DFT results

crystal  case  functional  remark  thermochemical threshold energy at 0 K [eV]
gas-phase dipolar dissociation e⁻ + Te(SH) → Te⁺ + SH⁻ + e⁻  -  r²SCAN-D4//ωB97X-D3(BJ)  not checked against measurements  9.18
reaction SeCl₃(g) + e⁻ → SeCl₂⁺(g) + Cl(g) + 2e⁻  -  CCSD(T)//ωB97X-D3(BJ)  not checked against measurements  10.24
O⁻ formation from gaseous CoOBr₂ by electron-induced ion-pair dissociation, leaving CoBr₂⁺  -  ωB97M-V//ωB97X-D3(BJ)  not checked against measurements; unsure, as CCSD(T) disagrees; a ground state's spin is unsure  10.35
reaction Cr(CO)₄(g) + e⁻ → Cr(CO)₃⁺(g) + CO(g) + 2e⁻  -  B2GP-PLYP-D3(BJ)//ωB97X-D3(BJ)  this method's mean absolute error is over its lab check's limit  8.65
gas-phase dissociative ionization e⁻ + Te(NMe2)(OH) → Te(OH) + NMe2⁺ + 2 e⁻  -  PBE0-D3(BJ)//ωB97X-D3(BJ)  not checked against measurements; a ground state's spin is unsure; the ion is taken intact, though it has a lower isomer  10.59
dissociative electron attachment to gas-phase FeI₂ yielding FeI⁻ + I  -  B2GP-PLYP-D3(BJ)//ωB97X-D3(BJ)  not checked against measurements  1.74
gas-phase dissociative ionization e⁻ + TiCl3(NEt2) → TiCl3⁺ + NEt2 + 2 e⁻  -  r²SCAN-D4//ωB97X-D3(BJ)  not checked against measurements  11.85
dissociative electron attachment to gas-phase OsS₂ yielding OsS⁻ + S  -  r²SCAN-D4//ωB97X-D3(BJ)  not checked against measurements  2.95
gas-phase dissociative electron attachment e⁻ + MgCp2 → MgCp⁻ + Cp  -  PBE0-D3(BJ)//ωB97X-D3(BJ)  not checked against measurements  2.42
gas-phase dissociative electron attachment e⁻ + Zn(OtBu) → Zn + OtBu⁻  -  B2GP-PLYP-D3(BJ)//ωB97X-D3(BJ)  not checked against measurements  -0.46
gas-phase ion-pair formation e⁻ + OMCTS → C8H23O4Si4⁺ (SMILES [CH2][Si]1(C)O[Si](C)(C)O[Si](C)(C)O[Si](C)(C)O1) (rearranged) + H⁻ + e⁻  parent molecule: octamethylcyclotetrasiloxane  ωB97M-V//ωB97X-D3(BJ)  not checked against measurements  8.78
gas-phase dissociative ionization e⁻ + SiMe3(tBu) → SiMe3 + tBu⁺ + 2 e⁻  -  B2GP-PLYP-D3(BJ)//ωB97X-D3(BJ)  not checked against measurements  10.18
gas-phase dissociative ionization e⁻ + SnF4(NMe3) → SnF4 + NMe3⁺ + 2 e⁻  -  PBE0-D3(BJ)//ωB97X-D3(BJ)  not checked against measurements  8.98
Cl⁻ formation from gaseous AsO₂Cl by electron-induced ion-pair dissociation, leaving AsO₂⁺  -  PBE0-D3(BJ)//ωB97X-D3(BJ)  not checked against measurements  9.80
gas-phase ion-pair formation e⁻ + IrMe2 → IrMe⁺ + CH3⁻ + e⁻  -  PBE0-D3(BJ)//ωB97X-D3(BJ)  not checked against measurements  10.97
the gas-phase dissociative ionization e⁻ + IrMeCl2 → IrCl2 + CH3⁺ + 2 e⁻  -  PBE0-D3(BJ)//ωB97X-D3(BJ)  not checked against measurements  12.37